Compound; Case; Theory; Remark; Activation energy for molecular desorption from the Arrhenius equation at 250 °C [eV]; log10(k_des/s⁻¹) for molecular desorption at 150 °C; log10(k_des/s⁻¹) for molecular desorption at 250 °C; log10(k_des/s⁻¹) for molecular desorption at 350 °C
amorphous WO3, OH coverage 4.1 nm⁻² (native WOx model); "tetrakis(dimethylamido)hafnium adsorbed on a full inhibitor layer of trimethoxy(propyl)silane (bound by Si(nPr)(OMe)3 + H* → SiC5H13O2* + CH4O; 2.0 per nm²), less one molecule per cell,, 1.46 nm² supercell"; transition-state theory on HSE06-D3(BJ)//r²SCAN+rVV10; "not checked against measurements; one patch of a glass that a learned potential made; with estimated vibrations"; 1.02; 6.9; 9.3; 10.8